Computed values

Formula  Space group  System  Method  Remark  Result
hydroxylated monoclinic HfO2(-111) with terminal and bridging OH densities of 2.3 and 2.3 nm⁻² respectively  -  band of the C-H stretch of CH2 bonded to Al and C (the higher in wavenumber of 2 such; one mode per cell) at the reacting site after the step O-H* + AlEt3 → O-AlEt2* + C2H6, 1.3 nm² cell  PBEsol  such values missed their lab check in r2SCAN+rVV10; the product may have lower forms  ν̃_harm 2932 cm-1
clean (0001) surface of ruthenium  -  band of the antisymmetric N-C stretch of CH bonded to two C and N (mixed with the rock of CH3 bonded to C; one mode per cell) at the reacting site after the step SiH3(NiPr2) → SiH3* + NiPr2*, 1.0 nm² cell  r2SCAN+rVV10  such values missed their lab check in r2SCAN+rVV10; the product may have lower forms  ν̃_harm 967 cm-1; harmonic wavenumber after deuteration (H → D) 793 cm-1
α-cristobalite SiO2(101) with 4.9 single silanols per nm²  -  band of the bend of OH bonded to Si (mixed with the Si-O stretch of OH bonded to Si; motion of the slab's own bonds; one mode per cell) at the reacting site before the step O-MoCl3(OH)* + H2O → O-MoCl2(OH)2* + HCl (earlier: MoCl5 binds at O-H and loses Cl as HCl, then H2O replaces the grafted group's Cl with OH, releasing HCl), 1.6 nm² cell  r2SCAN+rVV10  such values missed their lab check in r2SCAN+rVV10  ν̃_harm 986 cm-1
wurtzite GaN  P63mc  Be on Ga's site next to F on N's site, charge +1, Cs symmetry, local vibrational mode: the highest of 5  r²SCAN  -  ν_harm 795 cm-1
clean Si0.5Ge0.5(001)-2×1  -  band of the Si-H stretch of SiH3 bonded to Si (the higher in wavenumber of 2 such; 2 modes per cell) at the reacting site after the step Si2H6(g) → Si2H5* + H* (at the two atoms of one dimer (bare Si and bare Si)), 2.5 nm² cell  r2SCAN+rVV10  the product may have lower forms  intensity-weighted ⟨ν̃_harm⟩ 2209 cm-1; Morse-estimated fundamental ν01 2131 cm-1; harmonic wavenumber after deuteration (H → D) 1595 cm-1
a-InGaZnO4 surface at a coverage of 6.9 OH/nm²  -  band of the skeletal bend at Ga bonded to five O (mixed with the bend of OH bonded to Ga and In; Ga-O stretch of O bonded to two Ga and Zn; one mode per cell) at the reacting site after the step O-GaMe2* + H2O → O-GaMe(OH)* + CH4 (earlier: GaMe3 binds at O-H and loses Me as CH4), 1.2 nm² cell  rev-vdW-DF2  such values missed their lab check in r2SCAN+rVV10; one small patch, and a learned potential made the glass; the product may have lower forms  ν̃_harm 751 cm-1
Si(100)-(2×1) with coadsorbed OH and H (one pair per dimer, all OH along one edge of the dimer row)  -  band of the antisymmetric Hf-Cl stretch of Cl bonded to Hf (one mode per cell) at the reacting site after the step O-H* + O-HfCl3* → (O)2HfCl2* + HCl (earlier: HfCl4 binds at O-H and loses Cl as HCl), 1.2 nm² cell  rev-vdW-DF2  the product may have lower forms  ν̃_harm 378 cm-1
bare (-111) surface of monoclinic ZrO2  -  band of the umbrella of CH3 bonded to Si (3 modes per cell) at the reacting site after the step SiMe3(NMe2) → SiMe3* + NMe2*, 1.3 nm² cell  rev-vdW-DF2  such values missed their lab check in r2SCAN+rVV10; the product may have lower forms  intensity-weighted ⟨ν̃_harm⟩ 1231 cm-1